Simulation summary

## amorphous In-Zn oxide (In:Zn = 1:1), In atom (neighbours O at 2.08, 2.15, 2.16, 2.20, 2.23 and 2.28 Å; nearest metal In at 3.18 Å; 4.67 Å from the defect) at an O vacancy (charge +1; the missing O was bonded to 1 In and 3 Zn; nearest metals In at 1.8 Å, Zn at 1.9 Å, Zn at 2.2 Å, Zn at 2.6 Å and Zn at 3.3 Å)
r2SCAN results
remark: a learned potential made the glass; it may ionize in a larger cell; this form is never the stable one in HSE06
s-orbital spin population in the atom's PAW sphere: 0.003 electrons
l = 1 projected spin population in the atom's PAW augmentation sphere: 0.003 electrons
d-orbital spin population in the atom's PAW sphere: 0.001 electrons

## polar orthorhombic (Pca21) Hf0.5Zr0.5O2 with B on 6.25% of the cation sites and compensating vacancies on 1.56% of the O sites, stress-free, one quasi-random Hf15Zr15B2O63 cell, uniform polarization reversal through the tetragonal structure
r2SCAN+rVV10 results
remark: the tetragonal structure is distorted
mean anion displacement relative to the cations: 0.495 angstrom
average effective charge carried by an anion during switching: -1.97 e

## an N vacancy near the interface of Si3N4 on the polar faces of GaN, 5.3 Å into the amorphous Si3N4 from interface 2, the N face, (000-1), of GaN against Si3N4, at a site bonded to 3 Si
TASK results
remark: one site in one model; a metastable level in HSE06; includes a wider rearrangement of the stack; not converged with the cell's size; the same calculation in HSE06 missed its lab check
(+3/+2) charge transition level above the VBM of GaN: 1.69 eV

## reaction Mo((CH3)3CN)2(N(CH3)2)2* → Mo((CH3)3CN)(N(CH3)2)2* + (CH3)3CN* on Mo(110) precovered with 9.1 O per nm², supercell area of 1.75 nm²
optB88-vdW//rev-vdW-DF2 results
remark: this method puts whole depositions too far uphill; the layer rearranges into a higher form than its reference, and a lower one may exist
ΔE_rxn (species adsorbed separately): -2.27 eV

## zinc-blende BN, carbon–hydrogen defect pair (C_{B}–H_{i}), global-minimum configuration found for each charge state
HSE06 results
remark: not checked against measurements
defect relaxation volume for q = 0: 4.8 Å^3
slope of the defect formation energy versus biaxial strain in the (001) plane (tensile positive) for charge state 0: -188 meV/%
rate of change of the formation energy with uniaxial-stress tensile strain along [110], q = 0, lowest value over orientations: -223 meV/%
dE_f/dε for uniaxial stress ∥ [110] (ε > 0 in tension, q = 0, max. over orientations): 33 meV/%

## orthorhombic antipolar Hf0.5Zr0.5O2 (space group No. 61, Pbca) containing germanium on 6.25% of its cation sites, epitaxial constraint: polar phase (111), biaxial strain +1%, orientation of lowest energy for this phase, 1 SQS, Hf15Zr15Ge2O64
PBEsol results
remark: not checked against measurements
energy difference from the polar Pca2_1 film, E − E_film(Pca2_1): 23.4 meV per formula unit

## clean C54 TiSi2(001) surface, C atom (bonded to O and 2 C, and to Si of the surface) of intact adsorbed hexafluoroacetylacetone (enol), 0.64 nm⁻² coverage
RPBE ΔSCF on r2SCAN+rVV10 geometries results
remark: not checked against measurements; the thin slab distorts; the surface is metastable, as it has a lower form
core-level C 1s binding-energy shift (relative to C bonded to O and 2 C in gaseous Hhfac, 1.31, 1.36 and 1.52 Å from its heavy neighbours, after adding the adsorbate-free surface's work function): -3.60 eV

## the intermediate in the aqueous oxidation of the Si-H bond of Si(SiH3)2(OH)-H (a cluster model of silicon) by HO2⁻, 3 further explicit waters, etchant at 1 mol/L, multistep oxidation; at this point: adduct
ωB97M-V/SMD//B3LYP-D4 results
Si-H Wiberg bond order (bond to the leaving group): 0.87
IAO atomic charge at the Si centre: 0.73 e
IAO partial charge of the leaving hydrogen atom: -0.18 e

## ZnO, copper-for-zinc substitution (Cu_{Zn}), charge 0, spin 1/2, about Cs symmetry, nucleus: Zn with 4 O at 1.96 to 1.99 Å, 3.17 Å from the atom with the most spin, mean of 2 alike
DD-PBE0 on HSE06 geometries results
remark: its structure isn't quite that of the measured centre; the isotropic part lacks core polarization
isotropic hyperfine coupling constant of ⁶⁷Zn: -1.53 MHz
axial hyperfine parameter b(⁶⁷Zn) (where A∥ = a + 2b): -0.27 MHz

## antiparallel bilayer PtSe2 with eclipsed interfacial anions (AbC CbA stacking), biaxial strain of -2%, stacking sequence read from the bottom up, capital letters denote anions
LDA results
remark: not checked against measurements
energy difference relative to the AbC AcB stacking configuration: 120.52 meV per unit cell
distance from the top atomic plane of the lower layer to the bottom atomic plane of the upper layer: 3.729 angstrom

## electron attachment to an isolated C2H3Cl molecule with dissociation into neutral CHCl and the CH2⁻ anion, parent molecule: chloroethylene
ωB97M-V//ωB97X-D3(BJ) results
remark: not checked against measurements; a ground state's spin is unsure
0 K thermochemical threshold energy: 6.37 eV

## gas-phase reaction Ru(NH3)⁺ → Ru + NH3⁺
ωB97M-V//ωB97X-D3(BJ) results
remark: not checked against measurements; an atom's spin-orbit lowering may be too small
E_diss at 0 K: 5.12 eV